formula  symmetry  theory  result  lab value
PbNd2Si2Se8  C2/c  r2SCAN+rVV10  theoretical density 5.66 g/cc; energy relative to the most stable decomposition products 8 meV atom⁻¹  PbNd2Si2Se8 (trigonal, R-3c): density = 5.69 g/cm³ (calculated from X-ray cell)
ordered As2Se1.5S1.5  P2_1/m  DD-r2SCANH with spin-orbit coupling  calculated band gap 1.2 eV  As2Se1.5S1.5 (amorphous): optical gap = 2.0 eV
Rh2InAs  P2_1  r2SCAN+rVV10  V/N 16 Å³/atom  -
yavapaiite-type BaGe(PO4)2  -  r2SCAN+U  compression modulus 82 GPa  -